[r2SCAN+D3(BJ)-ATM+SOC] monoclinic Ga3IrSc3 (#12), neutral Sc vacancy (9-fold site), supercell of 42 atoms: density of states within about 0.4 eV of the Fermi level = 0.615 states/eV per atom
[rev-vdW-DF2] CaNbSi2O7 (C2): density of states within about 0.4 eV of the Fermi level = 0.573 states/eV per atom
[r2SCAN+rVV10] orthorhombic Sn4ZnAlIn4Mg2 (#23): density of states within about 0.4 eV of the Fermi level = 0.329 states/eV per atom, energy of mixing from MgIn2ZnSn2 and MgIn2AlSn2 in the Ibam structure = 0.536 meV/atom
[PBEsol] tetragonal PtRh (#141), neutral Pt vacancy, supercell of 32 atoms: density of states within about 0.4 eV of the Fermi level = 1.545 states/eV per atom